Calculated properties

According to PET-OMAD-S (machine-learned potential), tetragonal Ag₂Au₂La in I4/mmm has a lowest zone-center optical phonon frequency (negative if imaginary) of 63.66 cm^-1.